Computed values

Q: What does ωB97M-V/SMD//B3LYP-D4 with no outer waters give for [Fe(C$_{5}$H$_{8}$NO$_{4}$)(OH)(H$_{2}$O)$_{3}$]⁺(aq) (octahedral, sextet, ligand bound by 1 amine N and 1 carboxyl O, protonated at carboxyl O; ligand, in any protonation state: L-glutamate)?
A: The Fe partial atomic charge (IAO) is 1.89 e, the intrinsic atomic orbital charge on the L-glutamate ligand is -0.55 e, the average IAO charge per water ligand is 0.09 e, the intrinsic atomic orbital (IAO) charge of the hydroxo ligand is -0.60 e, the IAO charge on the most positive H is 0.442 e and the spin population on Fe is 4.29.